Computed values

1. the reaction MoBr4* → MoBr3* + Br* on Mo(110) precovered with 10.7 H per nm², 1.12 nm² cell: r2SCAN+rVV10//rev-vdW-DF2 (remark: the same calculation in rev-vdW-DF2 missed its lab check on clean surfaces' barriers; the clean surface's value is doubtful) energy of the transition state less that on the clean surface, both relative to the gas 2.22 eV